Computed values

Within DFT (r2SCAN), FeCoGa [P-3m1, no. 164] is found to have a bulk elastic modulus of 155 GPa.
CaHgO2 [R-3m, no. 166] was studied in DFT (r2SCAN), where its bulk elastic modulus equals 77 GPa.